Simulation summary

1. amorphous InGaZnO4 (quenching rate = 3 K/ps) with one O atom replaced by N, O site, first coordination shell in the undefected structure: 3 Ga at 1.89, 1.89, 1.92 Å: DFT (r2SCAN) (remark: a learned potential made the glass; not checked against measurements, and a related check on crystals missed; a single hole may be bound too weakly; one site in one model; includes a lasting rearrangement of the glass) effective U of the defect -0.41 eV